First-principles data

HSE06 gives the Si dangling bond backed by N_2O, with added H, in the interface region of Si2N2O on a Si(001) substrate (in the amorphous Si2N2O, 3.4 Å away from interface 2) (remark: one site in one model; a lower structure may be missing; a form with H as a separate proton is probably lower; not checked against measurements) an E_bind(H) referenced to H interstitial 4.5 Å deep in a-Si2N2O, E_F = E_V of Si, positive for binding of -1.76 eV.